Simulation summary

We ran PET-MAD-S 1.6 (machine-learned potential) on In2 Se1 Te1 in Ima2, #46 and found that its E$_{form}$ is -0.5 eV/atom. When Pb3 S1 Se2 in P-3m1, #164 is calculated with LDA (remark: doubtful: the gap is so narrow that the bands may be inverted), the directionally averaged hole effective mass (harmonic mean) is 0.112 m_e. When C10H10AuN2S8 in P-1 is calculated with rVV10, the calculated smallest direct gap is 0.159 eV. When KAlSe2 in I4/mcm (-2.4% biaxial strain in the (001) plane) is calculated with HSE06, the calculated smallest direct gap is 3.997 eV, the optical transition energy (median) is 7.253 eV, the strain energy per atom is 5.541 meV/atom and the average in-plane stress (tensile positive) is -1.437 GPa. When C1 Ga1 V2 in R-3m, #166 is calculated with vdW-DF3-opt1, the electronic density of states near the Fermi level (within about 0.2 eV) is 0.605 states/eV per atom and the mean carrier speed at the Fermi energy is 3.221 10⁵ m/s. We ran r2SCAN on La2Pd2Cu in C2/m and found that its mass density is 7.893 g/cm³, its average distance from each atom to its closest neighbor is 2.759 Å, its unit-cell edge length a is 11.01 Å, its lattice parameter b is 4.259 Å, its c is 11.32 Å and its lattice angle β of the conventional cell is 118.6 degrees. We ran PET-OMat-S (machine-learned potential) on Pd10Au2SeS in I4/mmm (+1% uniaxial strain along [001]) and found that its cell volume per atom is 16 Å^3/atom. We ran r²SCAN+D3(BJ) on C$_{18}$H$_{16}$N$_2$O$_4$ in P-1, #2 (ε$_{biax}$ = -3% in the (100) plane, all other strains zero) (remark: doubtful) and found that its electron band mass is 3.13 m_e. When Cr1 Mo1 O6 V2 in R3, #146 ((0001) in-plane biaxial strain of -0.8%) is calculated with PBEsol, the electronic density of states near the Fermi level (within about 0.2 eV) is 0.584 states/eV per atom, the spin polarization near the Fermi level is -11.97 %, the maximum spin magnetic moment on a single atom is 2.019 μB, the strain energy per atom is 1.094 meV/atom and the average in-plane stress (tensile positive) is -2.199 GPa. When Ca1 F6 Re1 in R-3, #148 (under uniaxial strain of -1.6% in the [0001] direction) is calculated with PBEsol, the total magnetic moment per atom is 0.4 μB per atom. When Al1 B1 P2 in R3m, #160 (at the lattice parameters of AlBAs$_2$) is calculated with r2SCAN, the average distance from each atom to its closest neighbor is 2.173 Å and the mean first-shell distance ⟨R⟩ for the P site is 2.269 Å. When Ca1 Cu2 S2 in P-3m1, #164 is calculated with PBEsol, the electron band mass is 0.18 m_e. When FePt6Pd in P4/mmm is calculated with LDA, the electronic density of states near the Fermi level (within about 0.2 eV) is 1.107 states/eV per atom, the spin polarization near the Fermi level is -7.55 %, the maximum spin magnetic moment on a single atom is 3.002 μB, the magnetocrystalline anisotropy energy (positive for an easy axis) is 0.121 meV/atom, the magnetocrystalline anisotropy energy density (positive for an easy axis) is 1.368 MJ/m³ and the orbital magnetic moment of the most magnetic element is 0.113 μB. When Re1 S1 Se5 Ti2 in Cm, #8 (at the lattice parameters of Mo$_2$ReSSe$_5$) is calculated with rev-vdW-DF2, the electronic density of states near the Fermi level (within about 0.2 eV) is 0.761 states/eV per atom. We ran r2SCAN on a 2D form of O6 Os1 Re1 (biaxially strained in plane by +3.2%) and found that its electronic density of states near the Fermi level (within about 0.2 eV) is 0.305 states/eV per atom, its spin polarization near the Fermi level is 33.21 %, its maximum spin magnetic moment on a single atom is 0.691 μB and its average in-plane stress (tensile positive) is 9.635 N/m. When C$_4$H$_7$BrINTe$_2$ in Cc, #9 is calculated with r2SCAN (remark: doubtful), the electron band mass is 2.59 m_e.